First-principles data

* Si0.94B0.06O0.606N0.909 glass: r2SCAN meta-GGA (remark: a learned potential made the glass) DC dielectric constant 6.56
* 40.8Al2O3·43.7HfO2·15.5TiO2 glass: r2SCAN meta-GGA (remark: a learned potential made the glass) DC dielectric constant 13.6
* 44.9B2O3·31.9SiO2·23.2GeO2 glass: r2SCAN+rVV10 (remark: a learned potential made the glass) density 2.254 g/cc, elastic modulus 31.7 GPa, ⟨CN_cation⟩ 3.38, average bond length 1.505 Å, per-atom formation energy -2.48 eV atom⁻¹
* amorphous Hf83Lu17 oxynitride with 50% N: r2SCAN with HSE06's shift (remark: a learned potential made the glass) theoretical Tauc gap 3.23 eV, real part of the refractive index at 633 nm 2.492